First-principles data

ionization equilibrium [Sr(C2H3O2)(H2O)8]⁺ ⇌ H⁺ + [Sr(C2H3O2)(OH)(H2O)6] + H2O in aqueous media, ligand, in any protonation state: acetate
functional: r2SCAN-D4/SMD//B3LYP-D4 with no outer waters and a literature proton hydration energy
remark: the same calculation in ωB97M-V/SMD missed its lab check; the method's mean absolute error on like measurements is 4.0 log units
acidity constant pK_a at 25 °C: 15.3

a free-standing (111) film of 5 cation layers cut from polar orthorhombic (Pca21) ZrO2, polar axis c, at -1.5% biaxial strain, with 1 × (OH⁻ added on the positive face and H⁺ added on the negative face) per 44 Å² cell
functional: r2SCAN+rVV10
remark: not checked against measurements; the bare film is only metastable; sensitive to the arrangement of H
change in ionization potential relative to the bare film (from the bulk VBM, averaged over both surfaces): -0.63 eV

clean (111) surface of aluminum, C atom (in C4H10AlO; bonded to H, O and 2 C) of the adsorbed product of the step AlMe2(OiPr) → AlMe(OiPr)* + Me*, adsorbate coverage of 0.91 per nm²
functional: RPBE ΔSCF on r2SCAN+rVV10 geometries
remark: not checked against measurements; the product may have lower forms
core-level C 1s binding-energy shift (relative to C bonded to H, O and 2 C in gaseous AlMe2(OiPr), after adding the adsorbate-free surface's work function): -1.02 eV

adsorbate-free Ni(111), reaction TiCl4 → TiCl3* + Cl* (dissociative adsorption), lateral cell area of 0.83 nm²
functional: transition-state theory on r2SCAN+rVV10
remark: this method missed its lab check on barriers
base-10 logarithm of the rate constant (s⁻¹) at 100 °C, with the adsorbed state as the initial state: 9.5
base-10 logarithm of the rate constant (s⁻¹) at 200 °C, with the adsorbed state as the initial state: 10.2
base-10 logarithm of the rate constant (s⁻¹) at 300 °C, with the adsorbed state as the initial state: 10.7
base-10 logarithm of the rate constant (s⁻¹) at 400 °C, with the adsorbed state as the initial state: 11.1

unpassivated germanium (100) in the p(2×2) tilted-dimer structure, N atom (bonded to 2 C and Zr; one of 2 alike) of intact adsorbed Zr(NMe2)4, adsorbate coverage of 0.78 per nm²
functional: r2SCAN ΔSCF on r2SCAN+rVV10 geometries
remark: not checked against measurements
change in N 1s binding energy from that of N bonded to 2 C and Zr in tetrakis(dimethylamino)zirconium vapour: 0.16 eV
ΔE_B(N 1s), initial-state part (vs. N bound to 2 C and Zr in gas-phase Zr(NMe2)4): 1.78 eV
screening contribution to the N 1s binding-energy shift relative to N bonded to 2 C and Zr in tetrakis(dimethylamido)zirconium vapour: -1.62 eV

the gas-phase protolysis VOCl3 + (CH3)3CNH2 → VO((CH3)3CNH)Cl2 + HCl
functional: transition-state theory with Eckart tunneling on PW6B95-D3(BJ)//ωB97X-D3(BJ)
remark: the same calculation in ωB97M-V missed its lab check on rates
log10 of the high-pressure-limit rate constant (cm³ molecule⁻¹ s⁻¹) at 100 °C: -21.4
log10 of the high-pressure-limit rate constant (cm³ molecule⁻¹ s⁻¹) at 200 °C: -20.1
log10 of the high-pressure-limit rate constant (cm³ molecule⁻¹ s⁻¹) at 300 °C: -19.3
log10 of the high-pressure-limit rate constant (cm³ molecule⁻¹ s⁻¹) at 400 °C: -18.6

ferroelectric o-phase (Pca21) Hf0.5Zr0.5O2 (001) layer between two grounded Ti-terminated TiN (111) contacts, 8 cation planes thick, ordered alloy, rock-salt TiN strained to fit the film, abrupt single-domain model, polarization counted from cubic fluorite, with Ru in place of the metal of the electrode's first plane at its top interface, polarized away from the top interface, at the interface that the polarization points away from
functional: r2SCAN+rVV10
remark: not checked against measurements; the film became distorted at an interface; the film reconstructed here
areal density of contacts between hafnium in the film and ruthenium in the electrode: 10.1 per nm²
minimum d(Hf–Ru) across the interface (film Hf, electrode Ru): 2.80 Å
⟨d⟩ of Hf(film)–Ru(electrode) contacts: 3.26 Å

a 2-atom Mg cluster on Ta(110), lowest form found, unreacted with the surface
functional: RPBE
remark: the same calculation in r2SCAN+rVV10 missed its lab check
island binding energy per atom with respect to well-separated adatoms (> 0 if bound): -0.01 eV
dissociation energy for loss of one atom as an isolated adatom: -0.03 eV
energy per atom above the bulk-metal reference: -0.37 eV
cluster binding energy per atom with respect to atoms in vacuum (> 0 if bound): 1.70 eV

the aqueous cleavage of the B-O bond of [B(OH)F2-OSiH3]⁻ (a cluster model of borosilicate glass) by HF with H3O⁺, 3 further explicit waters, etchant at 1 mol/L, its parts already together, dissociative path
functional: LC-ωPBE-D3(BJ)/SMD//B3LYP-D4
remark: this method missed its lab check
G_rel of the reactant complex (RC) at 25 °C, with the infinitely separated reactants set to zero: -9.0 kJ mol⁻¹
ΔG of the product complex vs. separated reactants (25 °C): -20.4 kJ mol⁻¹

anatase-structured TiO2–GeO2 ordered as a (100) superlattice, 2 and 1 cation planes in turn, stress-free, space group Imma, the ideal anatase cell's axes
functional: DFT (PBEsol)
remark: the same calculation in r2SCAN+rVV10 missed its lab check
soft phonon frequency for polarization along a: 180 cm-1
frequency of the b-polarised soft phonon: 273 cm-1
soft TO mode frequency for E ∥ c: 144 cm-1
soft-mode fraction of the ionic dielectric tensor component ε_ion,aa: 0.26
soft-mode dielectric strength normalised to the sum over all polar phonons (E ∥ b): 0.67
soft-mode fraction of the ionic dielectric constant along c: 0.14

cleavage of adsorbed CH3 to adsorbed CH2 plus adsorbed H on Al/Co-terminated CoAl(110) precovered to 7.7 CH3 per nm², lateral cell area: 0.91 nm²
functional: optB88-vdW//rev-vdW-DF2
remark: not checked against measurements; the program warned about an electronic state
reaction energy with each species adsorbed separately: 0.20 eV

a-GaZnO (Ga:Zn = 1:2), O atom (bonded to 2 Ga and 1 Zn at 1.84 to 1.89 Å), defect-free, melt-quenched sample 4
functional: DFT (r2SCAN)
remark: such values missed their lab check; a learned potential made the glass
¹⁷O quadrupole coupling constant (C_Q): 4.97 MHz
quadrupole asymmetry parameter η: 0.55

Mn substituting for Al at the coincidence interface of IrAl(110) with Ta-terminated WC-type TaN(0001), one solute atom per 1.14 nm², matched at 9:16 surface cells, rotated by 5.9°, TaN strained by -0.4% and -4.2%
functional: RPBE
remark: the same calculation in r2SCAN missed its lab check; an idealized interface, with no sites tried inside the TaN; the conductor would break within itself first
Rice-Wang change in work of separation per solute atom, solute on the TaN fracture surface (negative if embrittling): 2.61 eV

a Ge dangling bond (backed by two Si and one Ge) near the interface of SiO2 on relaxed Si0.5Ge0.5(001), 0.6 Å into the Si0.5Ge0.5 from interface 2
functional: DFT (r2SCAN)
remark: one site in one model; the same calculation in HSE06 failed its lab check on Si and SiC
ε(0/-1) − E_VBM, Si0.5Ge0.5: 0.26 eV

a-In–Ga–Zn–O with cation ratio In:Ga:Zn = 2:1:3, O atom (bonded to 3 In and 1 Ga; 3.58 Å from the defect) at interstitial H (charge +1; as a hydroxyl; nearest metals Ga at 2.2 Å, Zn at 2.4 Å, Zn at 2.6 Å, Ga at 2.9 Å and In at 2.9 Å)
functional: LAK on r2SCAN geometries
remark: such values missed their lab check; a learned potential made the glass
¹⁷O quadrupole coupling constant (C_Q): 2.12 MHz

wurtzite ZnO with Ca on 16.7% of the cation sites, stress-free, one quasi-random Zn40Ca8O48 cell, lowest unconstrained path found for polarization reversal in 48 formula units
functional: HSE06 on r2SCAN+rVV10 geometries
computed band gap (at the transition state): 3.0 eV